Simulation summary

According to r2SCAN+rVV10, Pm-3m CoAl(111) on Immm CsO(011) (remark: this method failed a lab check: work of separation) has a work of separation of 0.45 J/m².